First-principles data

tetragonal RbLiS (P4/nmm) by r2SCAN+rVV10 -> density ρ 2.99 g cm⁻³, E_compound − E_competing phases -43 meV/atom, cohesive energy 3.25 eV atom⁻¹
KPbP (R3m) by r2SCAN+rVV10 -> density ρ 4.99 g cm⁻³, cohesive energy 2.91 eV atom⁻¹
rhombohedral Cs2Fe2U3O13 (R-3m) by r2SCAN+U -> density ρ 5.95 g cm⁻³
cubic nickel hydride (F-43m) by DFT (PBE) -> density ρ 7.04 g cm⁻³, E_compound − E_competing phases 14 meV/atom, cohesive energy 3.53 eV atom⁻¹, D(EF) 0.39 per eV per atom
orthorhombic ScCoP (Pnma) by r2SCAN meta-GGA -> density ρ 5.46 g cm⁻³, E_compound − E_competing phases -21 meV/atom, cohesive energy 5.20 eV atom⁻¹, D(EF) 0.30 per eV per atom
ilmenite CoMnO3 by DFT (PBE) -> density ρ 5.62 g cm⁻³, E_compound − E_competing phases 8 meV/atom, cohesive energy 5.02 eV atom⁻¹, D(EF) 0.66 per eV per atom
tetragonal barium aluminate (I-4) by r2SCAN meta-GGA -> density ρ 3.80 g cm⁻³, cohesive energy 6.21 eV atom⁻¹; vs experiment: BaAl2O4 (P63): density 3.99 g/cm³
tetragonal NaB5C (P4/mmm) by r2SCAN meta-GGA -> density ρ 2.20 g cm⁻³, E_compound − E_competing phases -21 meV/atom, cohesive energy 5.79 eV atom⁻¹
orthorhombic ScOs3B4 (Cmcm) by r2SCAN meta-GGA -> density ρ 12.82 g cm⁻³, cohesive energy 7.14 eV atom⁻¹, D(EF) 0.20 per eV per atom
triclinic Ca2H(BH4)3 (P1) by r2SCAN meta-GGA -> density ρ 1.09 g cm⁻³, E_compound − E_competing phases 38 meV/atom, cohesive energy 3.34 eV atom⁻¹
monoclinic Sr2Mn2N3 (C2/c) by DFT (PBE) -> density ρ 4.40 g cm⁻³, E_compound − E_competing phases 69 meV/atom, cohesive energy 4.43 eV atom⁻¹
Rb2PtS2 (Immm) by DFT (PBE) -> density ρ 5.24 g cm⁻³, E_compound − E_competing phases -74 meV/atom, cohesive energy 3.56 eV atom⁻¹
orthorhombic RhPtGa (Pnma) by r2SCAN meta-GGA -> density ρ 14.24 g cm⁻³, D(EF) 0.506 per eV per atom
hexagonal CoOs2Be3 (P63/mmc) by DFT (PBE) -> density ρ 12.84 g cm⁻³, cohesive energy 5.77 eV atom⁻¹, D(EF) 0.51 per eV per atom
rhombohedral phosphorus (R-3m) by optB86b-vdW -> density ρ 3.18 g cm⁻³, D(EF) 0.32 per eV per atom; vs experiment: P (yellow, I-43m): density 1.83 g/cm³ (288 to 293 K)
hexagonal VMo2P3 (P63/mmc) by r2SCAN meta-GGA -> density ρ 6.62 g cm⁻³, E_compound − E_competing phases -1 meV/atom, cohesive energy 5.13 eV atom⁻¹, D(EF) 0.43 per eV per atom
cubic potassium hexachloromanganate(IV) (Fm-3m) by r2SCAN+U -> density ρ 2.51 g cm⁻³, E_compound − E_competing phases -48 meV/atom; vs experiment: density 2.56 g/cm³ (K2PtCl6 type, powder, X-ray density)
antiperovskite Sc3InB by DFT (PBE) -> density ρ 4.20 g cm⁻³, E_compound − E_competing phases 83 meV/atom, cohesive energy 4.59 eV atom⁻¹, D(EF) 1.02 per eV per atom
cubic Li2MgGe (Fm-3m) by DFT (PBE) -> density ρ 2.87 g cm⁻³, E_compound − E_competing phases 60 meV/atom, cohesive energy 2.40 eV atom⁻¹, D(EF) 0.20 per eV per atom
Tl3VO4 (R3m) by DFT (PBE) -> density ρ 7.18 g cm⁻³, E_compound − E_competing phases 18 meV/atom, cohesive energy 4.53 eV atom⁻¹
Hf4Ir7Si6 (Im-3m) by DFT (PBE) -> density ρ 14.05 g cm⁻³, cohesive energy 7.10 eV atom⁻¹, D(EF) 0.21 per eV per atom
trigonal ordered NbSe1.5S0.5 (P3m1) by DFT-LDA -> density ρ 6.23 g cm⁻³, D(EF) 1.00 per eV per atom
trigonal Tl5Ag9Te6 (P312) by DFT (PBE) -> density ρ 7.97 g cm⁻³, E_compound − E_competing phases 64 meV/atom, cohesive energy 2.47 eV atom⁻¹, D(EF) 0.19 per eV per atom
tetragonal FeRuO4 (I41md) by r2SCAN meta-GGA -> density ρ 5.92 g cm⁻³, E_compound − E_competing phases -10 meV/atom, cohesive energy 5.05 eV atom⁻¹
monoclinic Pa2O3Cl4 (C2/m) by r2SCAN+rVV10 -> density ρ 5.23 g cm⁻³, cohesive energy 6.06 eV atom⁻¹
rhombohedral Mg2FeOsO6 (R3) by r2SCAN+U -> density ρ 6.28 g cm⁻³, E_compound − E_competing phases 16 meV/atom
orthorhombic ThCoSi2 (Cmcm) by r2SCAN meta-GGA -> density ρ 8.39 g cm⁻³, E_compound − E_competing phases -25 meV/atom, cohesive energy 5.77 eV atom⁻¹, D(EF) 0.50 per eV per atom
tetragonal barium zincate (I-42d) by r2SCAN meta-GGA -> density ρ 6.18 g cm⁻³, E_compound − E_competing phases 91 meV/atom
orthorhombic CsSnBr3 (Pnma) by r2SCAN+rVV10 -> density ρ 4.33 g cm⁻³, E_compound − E_competing phases 1 meV/atom, cohesive energy 3.09 eV atom⁻¹
tetragonal HfClF3 (I4mm) by r2SCAN meta-GGA -> density ρ 4.71 g cm⁻³
TlMn2FeSe4 (P2) by r2SCAN meta-GGA -> density ρ 4.90 g cm⁻³, cohesive energy 3.62 eV atom⁻¹
cubic Th3Ni3Sb4 (I-43d) by r2SCAN+rVV10 -> density ρ 10.28 g cm⁻³, E_compound − E_competing phases -190 meV/atom, cohesive energy 5.51 eV atom⁻¹